Simulation summary

(101) face of alpha-cristobalite SiO₂ carrying 4.9 hydroxyls per square nanometre as single silanols, surface O atom (bonded to Si, and to V of the adsorbate; 0.3 Å below the adsorbate-free surface's top heavy atom) beside the adsorbed product of the step O-VO(OiPr)2* + H2O → O-V(OH)2(OiPr)2* (earlier: VO(OiPr)3 binds at O-H and loses OiPr as iPrOH), coverage 0.61 per nm² by PBEsol ΔSCF on r²SCAN+rVV10 geometries (remark: its lab check passed, but had no case like this; the product may have lower forms) → core-level O 1s binding energy (from the vacuum level of the adsorbate-free surface, calibrated to one measured line) 536.95 eV, core-level O 1s binding-energy shift (relative to the substrate's own line) -1.00 eV
SrHfO₃ perovskite (1 W_Hf + 1 Sr vacancy per 8 f.u.), lowest arrangement found, stress-free, space group P1, pseudocubic axes a ≤ b ≤ c by r²SCAN+rVV10 (remark: not checked against measurements; includes local shifts around the defects) → mean polar displacement of Hf along a 0.011 Å, mean polar displacement of Hf along b 0.011 Å, mean polar displacement of Hf along c 0.030 Å
bare CoSi2(111), ending in a Si-Co-Si trilayer, surface Co atom (bonded to 7 Si, and to Si of the adsorbate; 0.5 Å below the adsorbate-free surface's top heavy atom) beside intact adsorbed SiH3, coverage 0.91 per nm² by r²SCAN ΔSCF on r²SCAN+rVV10 geometries (remark: its lab check passed, but had no case like this; its calibration, in a metal, may not carry over) → core-level Co 2p3/2 binding energy (from the Fermi level, calibrated to one measured line) 778.72 eV
Zn2SnO4 (P4122) with Zr on 6.25% of the Zn sites (1.5×10²¹ cm⁻³), periodic array of neutral dopants, site beside 6 O, at the undoped r2SCAN lattice, site symmetry 2, no spin-orbit coupling by LAK on r²SCAN geometries (remark: not checked against measurements; another form is close in energy, and other methods may prefer it) → mean energy of the lowest Zr d level in the conduction band (above the valence band edge) 4.46 eV, bottom of the lowest Zr d level in the conduction band (above the valence band edge) 4.13 eV, top of the lowest Zr d level in the conduction band (above the valence band edge) 4.56 eV, filling of the lowest Zr d level in the conduction band 0.0 %, share on Zr of the lowest Zr d level in the conduction band 54 %
rutile germania (#136), diffusion of interstitial Cu, path: the lowest for long-range travel along one line, charge +1 by r²SCAN (remark: a rival form or path lies close; not checked against measurements) → migration barrier at a hydrostatic volume change of -1.5% 0.111 eV, migration barrier at a hydrostatic volume change of +1.5% 0.081 eV, migration barrier at -2% biaxial strain in the (001) plane 0.179 eV, migration barrier at +2% biaxial strain in the (001) plane 0.030 eV, migration barrier at -1% strain under uniaxial stress along [100] in the most favourable orientation 0.106 eV, migration barrier at +1% strain under uniaxial stress along [100] in the most favourable orientation 0.088 eV
Rh interstitial in a-GeO₂, charge 0, mean over cells' lowest sites by DD-PBE0 on r²SCAN geometries (remark: not checked against measurements; a learned potential made the glass) → solution energy (against a free Rh atom) -2.15 eV
rutile titania, Os replacing Ti, charge +2, spin 1, about C2h symmetry, nucleus: O with 3 Ti at 1.90 to 1.97 Å, 5.44 Å from the atom with the most spin, mean of 2 alike by r²SCAN on HSE06 geometries → quadrupole coupling eQVzz/h of ¹⁷O 1.31 MHz, net spin on the atom (in its Voronoi cell) 0.001 electrons
second transition state for Si-N bond cleavage in the silicon nitride cluster model SiF₃-NHSiH₃ by HF in water, 2 further explicit waters, etchant at 1 mol/L, associative path; at this point: H transfer by B3LYP-D4/C-PCM → Si-N distance (bond to the leaving group) 1.783 Å, magnitude of the imaginary frequency 784 cm-1